We ran r2SCAN shifted to the HSE06 gap+SOC on PbP$_2$O$_6$ [#14] and found that its RI (long-wavelength limit) is 1.75, its high-frequency dielectric constant is 3.06, its refractive index n (λ = 589 nm) is 1.78, its zero-frequency electronic birefringence Δn(0) is 0.007, its birefringence Δn at 589 nm is 0.008 and its Abbe number is 41. Experimentally, PbP2O6 (amorphous) has a refractive index of 1.772 (at 546.1 nm).

When CuAlTiS$_4$ [#74] is calculated with DFT (r2SCAN), the bulk modulus divided by modulus of rigidity is 2.22, the longitudinal sound velocity v$_L$ is 6.59 km/s, the speed of sound (transverse waves) is 3.50 km/s, the average acoustic velocity is 3.91 km/s, the Debye temperature (Θ$_D$) is 447 K and the κ$_{ph}$,min is 1.1 W/mK.

When Fr3Sb [Fm-3m] is calculated with r2SCAN+rVV10, the n-type DOS effective mass is 0.12 mₑ, the effective density of states in the conduction band at 300 K is 1e+18 cm^-3, the energy offset of the second conduction band from the first is 0.68 eV, the hole eff. mass is 0.89 mₑ, the hole density-of-states effective mass is 2.9 mₑ and the hole effective density of states (Nv) at 300 K is 1.2e+20 cm^-3.

We ran DFT (r2SCAN) on Ta$_4$NiGa [#97] and found that its interband part of Im ε(ω) at a photon energy of 0.5 eV is 76, its interband part of Im ε(ω) at a photon energy of 0.75 eV is 55, its interband part of Im ε(ω) at a photon energy of 1 eV is 43, its interband part of Im ε(ω) at a photon energy of 1.25 eV is 32, its interband part of Im ε(ω) at a photon energy of 1.5 eV is 25 and its interband part of Im ε(ω) at a photon energy of 2 eV is 20.